First-principles data

formula & symmetry & system & measured & functional & calculated band gap [eV] \\
\hline
GaIn$_6$P$_3$Sb$_4$ & Cm & - & - & PBE0 & 0.9 \\
CrMg$_3$N$_4$ & C2/m & - & - & B3PW91 & 2.6 \\
Co$_5$Ta & Cmmm & - & - & PBEsol+DMFT & 0.0 \\
InSb$_3$S$_6$ & P2$_1$/m & - & - & rVV10 & 0.5 \\
L12 Cu$_3$Pd & Pm$\bar{3}$m & (311)-oriented surface, 5.5 Å slab & bulk Cu3Pd (Fm-3m): band gap = 0 eV (a metal, no gap) & HISS & 0.0 \\
Ag$_3$LiK$_4$Se$_4$ & I$\bar{4}$2m & - & - & HSE06 & 1.9 \\
Zn$_5$Pd & Amm2 & (010)-oriented surface, 8.4 Å slab & - & PBEsol & 0.0 \\
Ba4Rh2AuZn & P-6m2 & - & - & r2SCAN & 0.0 \\
SbAsO$_3$ & P2$_1$/c & 2D form, 1 ML & - & HISS & 5.7 \\
Sn$_2$CaRb$_2$Se$_4$ & C2/m & (010)-oriented surface, 4.2 Å slab & - & HSE06 & 1.8 \\
CuHfSc & I4mm & (110)-oriented surface, 8.9 Å slab & - & PBEsol & 0.0 \\
ordered Zn$_{0.5}$Cd$_{0.5}$S$_{0.25}$Se$_{0.5}$Te$_{0.25}$ & Amm2 & - & - & PBEsol+D3(BJ) & 0.3 \\